polar orthorhombic (Pca21) ZrO2 with Ca on 3.12% of the cation sites and compensating vacancies on 1.56% of the O sites, (111) film at +1% biaxial strain, one quasi-random Zr31CaO63 cell, single domain, axis 1 the long one and 3 along the polarization as counted from fluorite | LDA (remark: not checked against measurements) | piezoelectric constant e33: -1.42 C/m² | piezoelectric constant e31: -0.91 C/m² | piezoelectric constant e32: -1.65 C/m² | piezoelectric constant e15: -0.14 C/m² | piezoelectric constant e24: 0.79 C/m²
HfO2:Ti (Pca2₁, Ti on 12.5% of cation sites), (111) thin film under -2% epitaxial strain, equal biaxial, one Hf28Ti4O64 SQS supercell, single-domain, Cartesian 1 along the longest lattice vector of the polar cell, 3 along +P with fluorite as the zero of polarization | r2SCAN+rVV10 (remark: not checked against measurements) | piezoelectric constant e33: -1.77 C/m² | piezoelectric constant e31: -1.67 C/m² | piezoelectric constant e32: -1.79 C/m² | piezoelectric constant e15: -0.26 C/m² | piezoelectric constant e24: 0.81 C/m²
polar orthorhombic (Pca21) ZrO2 with Gd on 12.5% of the cation sites and Nb on 12.5% of the cation sites, σ = 0, Zr24Gd4Nb4O64 SQS (one configuration), monodomain, direction 1 = longest axis, direction 3 = +P defined from the fluorite structure | PBEsol (remark: not checked against measurements) | piezoelectric constant e33: -2.11 C/m² | piezoelectric constant e31: -2.25 C/m² | piezoelectric constant e32: -2.12 C/m² | piezoelectric constant e15: -0.34 C/m² | piezoelectric constant e24: 0.91 C/m²
B4-type GaN with 25% of its cation sites occupied by Sc, columnar dopant ordering along the c axis, unstrained single-domain Ga36Sc12N48 supercell | r2SCAN (remark: not checked against measurements) | piezoelectric constant e33: 1.32 C/m² | piezoelectric constant e31: -0.46 C/m² | piezoelectric constant e15: -0.26 C/m² | piezoelectric constant e31,f of a clamped film: -0.99 C/m²
Sc-doped wurtzite GaN with Sc on 41.7% of cation sites, (0001) thin film under -1% biaxial strain, one quasirandom Ga28Sc20N48 supercell, monodomain state | PBEsol (remark: not checked against measurements) | piezoelectric constant e33: 1.55 C/m² | piezoelectric constant e31: -0.59 C/m² | piezoelectric constant e15: -0.30 C/m² | piezoelectric constant e31,f of a clamped film: -1.49 C/m²
wurtzite GaN with Zn on 8.33% of the cation sites and Zr on 8.33% of the cation sites, stress-free, one quasi-random Ga40Zn4Zr4N48 cell, single domain | HSE06 (remark: not checked against measurements) | piezoelectric constant e33: 1.18 C/m² | piezoelectric constant e31: -0.49 C/m² | piezoelectric constant e15: -0.28 C/m² | piezoelectric constant e31,f of a clamped film: -0.86 C/m²
polar orthorhombic (Pca21) ZrO2 with Sr on 6.25% of the cation sites and Mo on 6.25% of the cation sites, σ = 0, Zr28Sr2Mo2O64 SQS (one configuration), monodomain, direction 1 = longest axis, direction 3 = +P defined from the fluorite structure | PBEsol (remark: not checked against measurements; functionals disagree widely) | piezoelectric constant e33: -2.32 C/m²
polar orthorhombic Hf0.75Zr0.25O2 (S.G. 29, Pca21), 1.56% O site vacancies, uncompensated, σ = 0, Hf24Zr8O63 SQS (one configuration), monodomain, direction 1 = longest axis, direction 3 = +P defined from the fluorite structure | LDA (remark: not checked against measurements) | piezoelectric constant e33: -1.71 C/m² | piezoelectric constant e31: -1.19 C/m² | piezoelectric constant e32: -1.43 C/m² | piezoelectric constant e15: -0.16 C/m² | piezoelectric constant e24: 0.73 C/m²
cation-deficient wurtzite Al0.75Sc0.25N with 2.08% of cation sites vacant to compensate Si on 6.25% of cation sites, (0001) thin film under +3% biaxial strain, one quasirandom Al32Sc12Si3N48 supercell, monodomain state | r2SCAN+rVV10 (remark: not checked against measurements; functionals disagree widely) | piezoelectric constant e33: 3.34 C/m²
Nd-doped wurtzite GaN with Nd on 16.7% of cation sites, unstressed single-domain crystal, disorder represented by a single Ga40Nd8N48 quasirandom cell | PBEsol (remark: not checked against measurements) | piezoelectric constant e33: 1.07 C/m² | piezoelectric constant e31: -0.55 C/m² | piezoelectric constant e15: -0.38 C/m² | piezoelectric constant e31,f of a clamped film: -0.96 C/m²
wurtzite Al0.75Sc0.25N with Mg on 8.33% of the cation sites and Si on 8.33% of the cation sites, stress-free, one quasi-random Al28Sc12Si4Mg4N48 cell, single domain | r2SCAN+rVV10 (remark: not checked against measurements) | piezoelectric constant e33: 2.27 C/m² | piezoelectric constant e31: -0.71 C/m² | piezoelectric constant e15: -0.28 C/m² | piezoelectric constant e31,f of a clamped film: -1.90 C/m²
wurtzite Al0.75Sc0.25N with Ca on 2.08% of the cation sites and Zr on 2.08% of the cation sites, stress-free, one quasi-random Al34Sc12ZrCaN48 cell, single domain | r2SCAN (remark: not checked against measurements) | piezoelectric constant e33: 2.15 C/m² | piezoelectric constant e31: -0.67 C/m² | piezoelectric constant e15: -0.28 C/m² | piezoelectric constant e31,f of a clamped film: -1.78 C/m²
yttrium- and cerium-doped Pca2_1 ZrO2 with the two dopants on 12.5% and 6.25% of the cation sites respectively and 3.12% of the O sites vacant for charge compensation, σ = 0, Zr26Y4Ce2O62 SQS (one configuration), monodomain, direction 1 = longest axis, direction 3 = +P defined from the fluorite structure | r2SCAN+rVV10 (remark: not checked against measurements; the polar phase is strongly distorted) | piezoelectric constant e33: -0.37 C/m² | piezoelectric constant e31: 0.37 C/m² | piezoelectric constant e32: -0.72 C/m² | piezoelectric constant e15: 0.09 C/m² | piezoelectric constant e24: 0.90 C/m²
Ca-V co-doped wurtzite AlN with 16.7% Ca and 8.33% V on the cation sites, unstressed single-domain crystal, disorder represented by a single Al36Ca8V4N48 quasirandom cell | PBEsol (remark: not checked against measurements) | piezoelectric constant e33: 1.60 C/m² | piezoelectric constant e31: -0.48 C/m² | piezoelectric constant e15: -0.39 C/m² | piezoelectric constant e31,f of a clamped film: -1.22 C/m²
Li-Al co-doped wurtzite ZnO with 16.7% Li and 16.7% Al on the cation sites, unstressed single-domain crystal, disorder represented by a single Zn32Li8Al8O48 quasirandom cell | r2SCAN+rVV10 (remark: not checked against measurements) | piezoelectric constant e33: 1.32 C/m² | piezoelectric constant e31: -0.56 C/m² | piezoelectric constant e15: -0.50 C/m² | piezoelectric constant e31,f of a clamped film: -1.21 C/m²
polar orthorhombic (Pca21) ZrO2 with Sc on 6.25% of the cation sites and compensating vacancies on 1.56% of the O sites, (111) film at -2% biaxial strain, one quasi-random Zr30Sc2O63 cell, single domain, axis 1 the long one and 3 along the polarization as counted from fluorite | r2SCAN (remark: not checked against measurements) | piezoelectric constant e33: -1.61 C/m² | piezoelectric constant e31: -1.03 C/m² | piezoelectric constant e32: -1.83 C/m² | piezoelectric constant e15: -0.14 C/m² | piezoelectric constant e24: 0.76 C/m²
polar orthorhombic (Pca21) ZrO2 with Lu on 3.12% of the cation sites and Ta on 3.12% of the cation sites, σ = 0, Zr30LuTaO64 SQS (one configuration), monodomain, direction 1 = longest axis, direction 3 = +P defined from the fluorite structure | r2SCAN+rVV10 (remark: not checked against measurements) | piezoelectric constant e33: -1.65 C/m² | piezoelectric constant e31: -1.75 C/m² | piezoelectric constant e32: -1.88 C/m² | piezoelectric constant e15: -0.26 C/m² | piezoelectric constant e24: 0.74 C/m²
Sc-doped wurtzite AlN with Sc on 50% of cation sites, (0001) thin film under +1% biaxial strain, one quasirandom Al24Sc24N48 supercell, monodomain state | r2SCAN (remark: not checked against measurements) | piezoelectric constant e33: 4.17 C/m² | piezoelectric constant e31: -0.90 C/m² | piezoelectric constant e15: -0.07 C/m² | piezoelectric constant e31,f of a clamped film: -5.69 C/m²
wurtzite AlN with B on 8.33% of the cation sites and Lu on 8.33% of the cation sites, stress-free, one quasi-random Al40B4Lu4N48 cell, single domain | PBEsol (remark: not checked against measurements) | piezoelectric constant e33: 1.67 C/m² | piezoelectric constant e31: -0.57 C/m² | piezoelectric constant e15: -0.33 C/m² | piezoelectric constant e31,f of a clamped film: -1.21 C/m²
Mg-Si co-doped wurtzite AlN with 16.7% Mg and 16.7% Si on the cation sites, (0001) thin film under -1% biaxial strain, one quasirandom Al32Mg8Si8N48 supercell, monodomain state | r2SCAN+rVV10 (remark: not checked against measurements) | piezoelectric constant e33: 1.26 C/m² | piezoelectric constant e31: -0.64 C/m² | piezoelectric constant e15: -0.38 C/m² | piezoelectric constant e31,f of a clamped film: -1.00 C/m²
wurtzite GaN with substitutional Be (8.33% of cations) and substitutional O (8.33% of anions), unstressed single-domain crystal, disorder represented by a single Ga44Be4N44O4 quasirandom cell | r2SCAN (remark: not checked against measurements) | piezoelectric constant e33: 0.97 C/m² | piezoelectric constant e31: 0.11 C/m² | piezoelectric constant e15: -0.10 C/m² | piezoelectric constant e31,f of a clamped film: -0.09 C/m²
wurtzite Al0.75Sc0.25N with Be on 8.33% of the cation sites and O on 8.33% of the anion sites, stress-free, one quasi-random Al32Sc12Be4N44O4 cell, single domain | LDA (remark: not checked against measurements) | piezoelectric constant e33: 2.68 C/m² | piezoelectric constant e31: -0.55 C/m² | piezoelectric constant e15: -0.22 C/m² | piezoelectric constant e31,f of a clamped film: -2.06 C/m²
polar orthorhombic HfO2 (S.G. 29, Pca21), 1.56% O site vacancies, uncompensated, film orientation: (111), biaxial strain: +2%, cell: Hf32O63, single domain, long axis: 1, polarization direction (fluorite reference): 3 | PBEsol (remark: not checked against measurements) | piezoelectric constant e33: -1.45 C/m² | piezoelectric constant e31: -2.21 C/m² | piezoelectric constant e32: -1.57 C/m² | piezoelectric constant e15: -0.39 C/m² | piezoelectric constant e24: 0.68 C/m²
polar Pca2₁ phase of ZrO2 with 6.25 cat.% Gd and compensating vacancies on 1.56% of O sites, (001) thin film under +1% epitaxial strain, equal biaxial, one Zr30Gd2O63 SQS supercell, single-domain, Cartesian 1 along the longest lattice vector of the polar cell, 3 along +P with fluorite as the zero of polarization | LDA (remark: not checked against measurements) | piezoelectric constant e33: -1.68 C/m² | piezoelectric constant e31: -0.71 C/m² | piezoelectric constant e32: -1.47 C/m² | piezoelectric constant e15: -0.07 C/m² | piezoelectric constant e24: 0.82 C/m²